First-principles data

At the PBEsol+D3(BJ) level, BaSrInGaO5 in Cm, monoclinic (remark: doubtful: it includes the strain energy of another functional's geometry) shows an energy of mixing from Ba2InGaO5 and Sr2InGaO5 in the Ima2 structure of 11.29 meV/atom.